Simulation summary

Within RPBE on r2SCAN geometries, Be on Ti's site in RuTi [Pm-3m] (rich limits set by the pure elements or spontaneous vacancies, ignoring other compounds) (remark: not checked against measurements; may not be converged with the cell's size) is found to have a Be impurity formation energy in the Ru-rich limit, referenced to bulk Be of -0.60 eV and a Be impurity formation energy in the Ti-rich limit, referenced to bulk Be of 0.88 eV.